Ga2Al2N3P (Cmm2), neutral Al-on-Ga antisite, 32-atom cell, from the pure elements by PET-OMat-S+D3(BJ) (machine-learned potential) => ΔE_f -1.31 eV
tetragonal TiZr4HfSc2 (#123), neutral Ti-on-Sc antisite defect (next to 4 Hf and 8 Zr), 32-atom supercell, elemental reference states by r²SCAN => ΔE_f 0.10 eV
rhombohedral HfPbO3 (#160), neutral Pb-site vacancy, 35-atom supercell, elemental reference states by r²SCAN => ΔE_f 5.21 eV
monoclinic Ag2P2O7 (#12), neutral O-site vacancy (site 3 of 3), 33-atom supercell, elemental reference states by BLYP (remark: doubtful: it includes the strain energy of another functional's geometry) => ΔE_f 1.52 eV
ZrTi5C6 (P4/mmm), neutral Zr vacancy, 48-atom cell, from the pure elements by r²SCAN+D3(BJ) => ΔE_f 9.21 eV
Ga2NAs (Pm), neutral As-on-N antisite (site 2 of 3), 24-atom cell, from the pure elements by BEEF-vdW (remark: doubtful: it includes the strain energy of another functional's geometry) => ΔE_f -0.04 eV
rhombohedral Al2PtBa (#160), neutral Al-site vacancy (site 1 of 2), 32-atom supercell, elemental reference states by r²SCAN+SOC (remark: doubtful: it includes the strain energy of another functional's geometry) => ΔE_f 1.66 eV
tetragonal AlRu4Ti5 (#123), neutral H interstitial defect, 40-atom supercell, elemental reference states by PBEsol => ΔE_f 0.20 eV